| Formula | Space group | Functional | Remark | Result |
|---|---|---|---|---|
| ordered Mg0.8Zn0.2O | C2/m, monoclinic | SG4 | - | hole mass (harmonic mean over directions) 1.215 m_e |
| RbVOBr2Cl2 | C2 | HSE06 hybrid DFT | doubtful: it relaxed to a cell whose proportions differ from the given one's by over 8% | hole mass (harmonic mean over directions) 2.600 m_e; highest zone-centre vibration of the computed cell 1114 cm⁻¹; energy of mixing from RbVOBr4 and RbVOCl4 in the C2 structure 2.860 meV/atom |
| Ca5Sb2OTe | P4/mmm, tetragonal | DFT-LDA | - | hole mass (harmonic mean over directions) 0.185 m_e |
| BaHN | I4mm, tetragonal | DFT (PBEsol) | - | hole mass (harmonic mean over directions) 0.709 m_e; shear modulus (Hill average) 19.39 GPa; Young's modulus (Hill average) 51.67 GPa; elastic constant C11 96.46 GPa; elastic constant C12 27.62 GPa |
| Cs2Rb2KNa3S4 | Fmm2, orthorhombic | TASK | doubtful | hole mass (harmonic mean over directions) 2.370 m_e |
| InAl7As5Sb3 | R3m | DFT (PBEsol) | - | hole mass (harmonic mean over directions) 0.186 m_e |
| SrGe2Br5Cl | Cm, monoclinic | HSE06 hybrid DFT | - | hole mass (harmonic mean over directions) 1.532 m_e |
| osmium tetraphosphide | C2221, orthorhombic | LAK | - | hole mass (harmonic mean over directions) 0.408 m_e |
| KMg4PAs2 | P4/mmm, tetragonal | r2SCAN meta-GGA | - | hole mass (harmonic mean over directions) 0.649 m_e |
| FrLuTe2 | P63/mmc, hexagonal | DFT (PBEsol) | - | hole mass (harmonic mean over directions) 0.356 m_e; shear modulus (Hill average) 17.80 GPa; Young's modulus (Hill average) 44.71 GPa; elastic constant C11 49.10 GPa; elastic constant C12 18.52 GPa |
| ScGe2TaO6 | Amm2 | DFT (PBEsol) | - | hole mass (harmonic mean over directions) 0.802 m_e; shear modulus (Hill average) 35.69 GPa; Young's modulus (Hill average) 96.50 GPa; Poisson's ratio (Hill average) 0.352; longitudinal speed of sound in a polycrystal 5.154 km/s |
| Ga4InAl2N7 | R3m | r2SCAN meta-GGA | doubtful | hole mass (harmonic mean over directions) 0.802 m_e |
| Cu2CaGeSe4 | I-42m, tetragonal | HSE06 hybrid DFT | doubtful | hole mass (harmonic mean over directions) 0.684 m_e |
| PoTe3Se8 | P2/m, monoclinic | r2SCAN+D3(BJ) | doubtful: the gap is so narrow that the bands may be inverted | hole mass (harmonic mean over directions) 0.298 m_e |
| CdMg3S2Te2 | Pm, monoclinic | DFT-LDA | doubtful | hole mass (harmonic mean over directions) 0.398 m_e |
| CuCNTe | P63mc, hexagonal | r2SCAN meta-GGA | - | hole mass (harmonic mean over directions) 0.378 m_e |
| Zn3S2Te | P63mc, hexagonal | r2SCAN meta-GGA | - | hole mass (harmonic mean over directions) 0.333 m_e |
| BiSb3P4O4 | P1 | TASK | - | hole mass (harmonic mean over directions) 0.339 m_e |
| K3H2Cl | P-3m1, trigonal | TASK | doubtful | hole mass (harmonic mean over directions) 5.861 m_e |
| Cd2Zr3O8 | C2/m, monoclinic | HSE06 hybrid DFT | doubtful | hole mass (harmonic mean over directions) 1.747 m_e |
| CaAl2SnO6 | R3, rhombohedral | r2SCAN meta-GGA | doubtful | hole mass (harmonic mean over directions) 2.643 m_e |
| RaCd2P2 | P-3m1 | DFT (PBEsol) | - | hole mass (harmonic mean over directions) 0.138 m_e; shear modulus (Hill average) 33.17 GPa; Young's modulus (Hill average) 83.22 GPa; elastic constant C11 104.9 GPa; elastic constant C12 31.42 GPa |
| Ca3La3As2PS3 | Cm, monoclinic | HISS | - | hole mass (harmonic mean over directions) 0.625 m_e; shear modulus (Hill average) 40.42 GPa; Young's modulus (Hill average) 99.64 GPa; highest zone-centre vibration of the computed cell 258.9 cm⁻¹; energy of mixing from CaLaAsS and CaLaPS in the R3m structure 1.010 meV/atom; Poisson's ratio (Hill average) 0.233 |
| ordered Mg0.75Hg0.25Se | P-43m, cubic | DFT (PBEsol) | - | hole mass (harmonic mean over directions) 0.351 m_e; shear modulus (Hill average) 14.64 GPa; Young's modulus (Hill average) 39.90 GPa; highest zone-centre vibration of the computed cell 294.1 cm⁻¹; energy of mixing from MgSe and HgSe in the F-43m structure 7.371 meV/atom; Poisson's ratio (Hill average) 0.363 |